Simulation summary

LDA on r2SCAN+rVV10 geometries run on a free-standing (110) film of 10 cation layers cut from rock salt (Fm-3m) GaN, bare (remark: not checked against measurements) finished: energy of the crystal that it was cut from relative to the bulk wurtzite (P63mc) phase = 872.5 meV per cation